DFT results

amorphous Ga-Zn mixed oxide with a molar Ga-to-Zn ratio of 1:5, Zn atom (bonded to 4 O; 2.76 Å from the defect) at an O vacancy (charge +2; the missing O was bonded to 4 Zn; nearest metals Zn at 2.1 Å, Zn at 2.6 Å, Zn at 2.7 Å, Zn at 2.8 Å and Zn at 3.4 Å)
functional: HSE06 on r2SCAN geometries
remark: such values missed their lab check; a learned potential made the glass
C_Q(⁶⁷Zn): 41.6 MHz

amorphous In-Zn mixed oxide with a molar In-to-Zn ratio of 1:1, Zn atom (bonded to 4 O; 3.08 Å from the defect) at an O vacancy holding one H (charge +1; as H on metal; the missing O was bonded to 1 In and 3 Zn; nearest metals In at 1.8 Å, Zn at 2.1 Å, Zn at 2.3 Å, Zn at 3.1 Å and Zn at 3.3 Å)
functional: DFT (r2SCAN)
remark: such values missed their lab check; a learned potential made the glass; includes a lasting rearrangement of the glass
C_Q(⁶⁷Zn): 50.6 MHz
EFG asymmetry parameter η: 0.23

amorphous In-Zn mixed oxide with a molar In-to-Zn ratio of 1:2, Zn atom (bonded to 4 O; 3.78 Å from the defect) at an O vacancy holding one H (charge -1; as H on metal; the missing O was bonded to 3 In and 2 Zn; nearest metals In at 1.8 Å, Zn at 2.1 Å, In at 2.3 Å, In at 2.8 Å and Zn at 2.9 Å)
functional: DFT (r2SCAN)
remark: such values missed their lab check; a learned potential made the glass; it may ionize in a larger cell; metals trap two of the electrons, and in HSE06 such forms are almost never as stable as charge +1
C_Q(⁶⁷Zn): 36.2 MHz
EFG asymmetry parameter η: 0.62

amorphous InGaZnO4, Zn atom (bonded to 4 O; 2.92 Å from the defect) at an O vacancy with one H 2.1 Å away (charge -1; as H on metal; the missing O was bonded to 1 Ga and 2 Zn; the metals nearest to the vacant site are Zn at 1.4 Å, Ga at 1.6 Å, Zn at 2.8 Å, Zn at 3.4 Å and Zn at 3.6 Å)
functional: LAK on r2SCAN geometries
remark: such values missed their lab check; a learned potential made the glass; metals trap two of the electrons, and in HSE06 such forms are almost never as stable as charge +1; the sign means little, as η is near 1
C_Q(⁶⁷Zn): 24.7 MHz

a-InGaZnO (In:Ga:Zn = 2:1:3), Zn atom (bonded to 4 O; 2.67 Å from the defect) at an O vacancy holding two H (charge 0; as two H on metals; the missing O was bonded to 3 In and 1 Zn; nearest metals In at 2.0 Å, Zn at 2.3 Å, In at 2.5 Å, In at 2.5 Å and Zn at 2.6 Å)
functional: HSE06 on r2SCAN geometries
remark: such values missed their lab check; a learned potential made the glass; the sign means little, as η is near 1
C_Q(⁶⁷Zn): 26.7 MHz

amorphous Ga-Zn mixed oxide with a molar Ga-to-Zn ratio of 1:2, Zn atom (bonded to 4 O; 3.37 Å from the defect) at an O vacancy (charge 0; the missing O was bonded to 1 Ga and 3 Zn; nearest metals Zn at 1.4 Å, Ga at 1.7 Å, Zn at 1.9 Å, Zn at 2.4 Å and Zn at 3.4 Å)
functional: HSE06 on r2SCAN geometries
remark: such values missed their lab check; a learned potential made the glass
C_Q(⁶⁷Zn): -13.8 MHz

a-InGaZnO (In:Ga:Zn = 1:3:6), Zn atom (bonded to 4 O at 1.93 to 2.03 Å) (the higher in coupling of 2 such), defect-free, quenched sample 8
functional: r2SCAN with semicore states
remark: such values missed their lab check; a learned potential made the glass
C_Q(⁶⁷Zn): 26.9 MHz

amorphous Ga-Zn oxide (Ga:Zn = 1:1), Zn atom (bonded to 4 O; 3.45 Å from the defect) at an O vacancy (charge +2; the missing O was bonded to 2 Ga and 1 Zn; nearest metals Ga at 2.7 Å, Ga at 3.2 Å, Ga at 3.3 Å, Zn at 3.4 Å and Ga at 3.5 Å)
functional: DFT (r2SCAN)
remark: such values missed their lab check; a learned potential made the glass; includes a lasting rearrangement of the glass
C_Q(⁶⁷Zn): 13.5 MHz
EFG asymmetry parameter η: 0.80

amorphous In-Zn mixed oxide with a molar In-to-Zn ratio of 2:1, Zn atom (bonded to 4 O; 3.99 Å from the defect) at an O vacancy (charge 0; the missing O was bonded to 4 In; nearest metals In at 1.4 Å, In at 2.0 Å, In at 2.4 Å, In at 2.8 Å and Zn at 3.7 Å)
functional: DFT (r2SCAN)
remark: such values missed their lab check; a learned potential made the glass
C_Q(⁶⁷Zn): -21.9 MHz
EFG asymmetry parameter η: 0.09

amorphous In-Zn mixed oxide with a molar In-to-Zn ratio of 1:5, Zn atom (bonded to 4 O; 3.38 Å from the defect) at an O vacancy (charge 0; the missing O was bonded to 1 In and 3 Zn; nearest metals Zn at 1.3 Å, Zn at 1.5 Å, Zn at 2.1 Å, In at 2.6 Å and In at 3.4 Å)
functional: HSE06 on r2SCAN geometries
remark: such values missed their lab check; a learned potential made the glass; includes a lasting rearrangement of the glass
C_Q(⁶⁷Zn): 13.9 MHz

amorphous Ga-Zn mixed oxide with a molar Ga-to-Zn ratio of 2:1, Zn atom (bonded to 4 O at 1.93 to 2.09 Å), defect-free, quenched sample 5
functional: LAK on r2SCAN geometries
remark: such values missed their lab check; a learned potential made the glass
C_Q(⁶⁷Zn): 24.2 MHz

amorphous In-Zn mixed oxide with a molar In-to-Zn ratio of 1:3, Zn atom (bonded to 3 O and 1 H; to 4 O without the defect; 1.94 Å from the defect) at an O vacancy holding two H (charge +2; as one H on metal and a hydroxyl; the missing O was bonded to 1 In and 3 Zn; nearest metals In at 1.9 Å, Zn at 2.2 Å, Zn at 2.2 Å, Zn at 2.3 Å and In at 3.3 Å)
functional: HSE06 on r2SCAN geometries
remark: such values missed their lab check; a learned potential made the glass
C_Q(⁶⁷Zn): 34.5 MHz